First-principles data

At the PBEsol on HSE06 geometries level, the Cu_Si defect in diamond cubic silicon (space group Fd3̄m) (charge -2, spin 1/2, about Cs symmetry, nucleus: Si with 4 Si at 2.36 to 2.37 Å, 2.37 Å from the atom with the most spin, mean of 2 alike) shows a Voronoi spin population of the atom of 0.029 electrons.